MgAl2S4 (space group R-3m) by DFT (LDA) -> B0 46 GPa
Fe3Co4Sn (space group #123) by PET-OMat-S (machine-learned potential) -> lowest optical-branch frequency at the BZ center (negative for an imaginary mode) 111.7 1/cm
CSe2 (space group #136) by r²SCAN+rVV10 -> computed band gap 2.40 eV
CdTiWO6 (space group #163) by PET-MAD-S 1.6 (machine-learned potential) -> single-crystal elastic constant C44 39.73 GPa, Hill-averaged Poisson ratio 0.323, longitudinal sound speed in the polycrystalline material 5.514 km s⁻¹, polycrystalline transverse sound velocity 2.818 km s⁻¹, elastic Debye temperature θD 409.8 K
WVO4 (space group I41md), -1.5% uniaxial strain along [100] by MACE-MPA-0 (machine-learned potential) -> volume 11.4 A^3/atom
Li8Sn (space group #139) by OFR2 (remark: doubtful: the cell isn't fully relaxed) -> ΔHf -0.17 eV per atom
Sr4Ti4O11 (space group #38) by DFT-r2SCAN -> reflectance at 589 nm 12.15 %, refractive index at 589 nm 1.865, absorption index k at 589 nm 0.533, refractive index at 193 nm 1.710, absorption index k at 193 nm 0.939
PbSn4Te5 (space group C2/m) by mBJ (remark: doubtful) -> orientationally averaged effective hole mass (harmonic average) 0.056 m_0
rutile-type WO2 by DFT-PBEsol -> density of states within about 0.2 eV of the Fermi energy 0.291 states/eV per atom
ZrTi3V8N4 (space group #107) by DFT-r2SCAN -> unit-cell parameter a 4.358 Å, c lattice constant 20.33 Å, density ρ 6.007 g/cm3, mean nearest-neighbour distance 2.141 Å
MnRuBr6 (space group C2/m), on the lattice of CuRuBr6 by DFT-HSE06 -> largest on-site spin moment 4.527 μB
NiNO2F6 (space group #65) by r²SCAN+D3(BJ) -> net magnetic moment μ 0.10 μ_B/atom
VW3S7Te (space group #156) by rVV10 -> density of states within about 0.4 eV of the Fermi energy 0.168 states/eV per atom, spin polarization near the Fermi level -34.20 %, VRH shear modulus G 34.47 GPa, Young's modulus (Voigt–Reuss–Hill average) 85.76 GPa, single-crystal elastic constant C11 199.6 GPa, single-crystal elastic constant C12 47.44 GPa
FeCuAl (space group #129), spins up-down-up-down by WC -> computed band gap 0.00 eV
GaB2NSb2 (space group #156) by DFT-r2SCAN -> density ρ 5.949 g/cm3, mean nearest-neighbour distance 1.989 Å, unit-cell parameter a 3.573 Å, c lattice constant 8.809 Å, first-shell ⟨d⟩ at the Sb site 2.241 Å
FeCu2 (space group #11), +3% shear strain between [100] and [010] by PBEsol+DMFT (remark: not the ground state) -> maximum dynamically screened moment of a d shell in the paramagnetic state 2.213 μB, largest equal-time local magnetic moment of any d shell 2.535 μB